| formula | case | theory | remark | E(capacitor) − E(same capacitor, polar film) [meV per formula unit] |
|---|---|---|---|---|
| (001)-oriented m-ZrO2 (P21/c) between two ruthenium (0001) electrodes shorted to each other | 8 cation planes thick, clamped to the polar phase's lattice, twofold axis a along the polar phase's long axis, hcp Ru strained to fit the film, abrupt single-domain model | PBEsol with a finer k-mesh on r2SCAN+rVV10 geometries | not checked against measurements; the electrode is strained by up to 5.5% | -41 |
| a shorted capacitor of monoclinic (P21/c) HfO2 (001) between W(110) electrodes | 8 cation planes thick, clamped to the polar phase's lattice, twofold axis a along the polar phase's long axis, bcc W strained to fit the film, abrupt single-domain model | PBEsol with a finer k-mesh on r2SCAN+rVV10 geometries | not checked against measurements | -10 |